crystal & symmetry & system & functional & remark & surface energy γ [J m⁻²] \\
\hline
Bi2O2Se & I4/mmm & (101) surface, 11.1 Å film & SevenNet-l3i5 (machine-learned potential) & - & 0.4 \\
ordered In$_{0.4}$Al$_{0.6}$P & Imm2, orthorhombic & (1 0 0) surface, 4.0 Å film & MACE-MPA-0 (machine-learned potential) & - & 0.6 \\
TiNbCN & R3m & (11-20) surface, 6.1 Å film & MACE-MPA-0 (machine-learned potential) & - & 2.5 \\
ordered In$_{0.5}$Al$_{0.5}$N & Pmc2$_1$, orthorhombic & (0 1 0) surface, 11.5 Å film & MACE-MPA-0 (machine-learned potential) & - & 1.4 \\
BaZnPF & P4/nmm, tetragonal & (1 0 0) surface, 8.3 Å film & PET-MAD-S 1.6+D3(BJ) (machine-learned potential) & - & 0.9 \\
orthorhombic CrB & - & (0 0 1) surface, 4.3 Å film & DFT (PBEsol) & - & 4.3 \\
VSiC$_2$ & R3m, rhombohedral & (11$\bar{2}$0) surface, 7.7 Å film & DFT-LDA & doubtful: it includes the strain energy of another functional's geometry & 2.6 \\
fluorite-type AuIn$_2$ & - & (1 1 1) surface, 15.1 Å film & DFT (PBE) & doubtful: it includes the strain energy of another functional's geometry & 0.5 \\
CoAgAl & I4mm & (100) surface, 4.4 Å film & MACE-MPA-0 (machine-learned potential) & - & 1.5 \\
Heusler Co$_2$MnSi & Fm$\bar{3}$m, cubic & (1 1 0) surface, 5.9 Å film & DFT-LDA & doubtful: it includes the strain energy of another functional's geometry & 2.7 \\
YF$_3$ & P$\bar{3}$m1, trigonal & (10$\bar{1}$0) surface, 17.0 Å film & rSCAN & doubtful: it includes the strain energy of another functional's geometry & 0.4 \\
NiAuSn8 & C222 & (010) surface, 11.6 Å film & DFT-LDA & doubtful: it includes the strain energy of another functional's geometry & 0.5 \\
ordered In$_{0.5}$Sc$_{0.5}$N & P3m1, trigonal & (11$\bar{2}$0) surface, 5.3 Å film & PET-OMAD-S (machine-learned potential) & - & 1.5 \\
PdPb$_2$ & I4/mcm, tetragonal & (1 0 1) surface, 9.1 Å film & DFT (PBE) & - & 0.5 \\
NaTl-type LiCd & - & (1 1 1) surface, 15.3 Å film & PET-OMat-S (machine-learned potential) & - & 0.9 \\
akimotoite (MgSiO3) & R-3 & (0001) surface, 4.6 Å film & RPBE+D3 & doubtful: it includes the strain energy of another functional's geometry & 1.5 \\
C49 ZrSi$_2$ & - & (0 0 1) surface, 5.5 Å film & DFT-LDA & doubtful: it includes the strain energy of another functional's geometry & 1.9 \\
NaYS2 & R-3m & (11-20) surface, 4.0 Å film & optB88-vdW & doubtful: it includes the strain energy of another functional's geometry & 0.8 \\
Li$_3$Bi & P6$_3$/mmc, hexagonal & (0001) surface, 16.9 Å film & PET-MAD-S 1.6 (machine-learned potential) & - & 0.4 \\
InGaAsP & Pmc2$_1$, orthorhombic & (0 1 0) surface, 7.2 Å film & PET-OMat-S (machine-learned potential) & - & 0.5 \\
LiI & P63mc & (10-10) surface, 15.8 Å film & TPSS & doubtful: it includes the strain energy of another functional's geometry & 0.1 \\
antifluorite Na$_2$Se & - & (1 1 0) surface, 19.3 Å film & DFT-LDA & doubtful: the cell isn't fully relaxed & 0.5 \\
K2TlIn & F-43m & (110) surface, 5.8 Å film & DFT (PBE) & - & 0.1 \\
ordered Hf$_{0.5}$Ti$_{0.5}$N & Pmmn, orthorhombic & (0 0 1) surface, 10.5 Å film & DFT (PBE) & - & 2.3 \\